DFT results

Task: estimate the PBEsol result for monoclinic BiAuO2 (C2/m).
Answer: lowest zone-centre optic mode frequency (negative when imaginary) 48.87 cm^-1, ε∞ (isotropic average) 7.213 and static refractive index n(0) averaged over directions 2.686

Task: estimate the PBEsol result for tetragonal AlReSi (I4mm) (remark: without LO-TO splitting).
Answer: highest Γ-point phonon frequency 475 cm^-1